According to r2SCAN meta-GGA, tetragonal Fe2As [P4/nmm] (+1.5% biaxial strain in the (001) plane) has a magnetic moment of 1.7 μB per atom.

At the GGA-PBEsol level, BiFe₂AsO₆ [R3] (spins antiparallel between neighbouring (101̄1) planes) shows a magnetic moment of 0.0 μB per atom.

According to r2SCAN meta-GGA, MnFe₂AsO₆ [R3] has a magnetic moment of 0.5 μB per atom.

At the TPSS level, NiCoIrTa [Pmmm] shows a magnetic moment of 0.2 μB per atom.

At the rSCAN level, NiMnP [P6̄2m] shows a magnetic moment of 0.9 μB per atom.

At the optB88-vdW level, cobalt carbonate (CoCO₃) [R3̄c] shows a magnetic moment of 0.0 μB per atom.

According to r2SCAN meta-GGA, NaCl-type terbium arsenide has a magnetic moment of 3.0 μB per atom.

At the GGA-PBEsol level, Ba2CoMoO6 [Fm-3m] (-2% biaxial strain in the (001) plane) shows a magnetic moment of 0.3 μB per atom.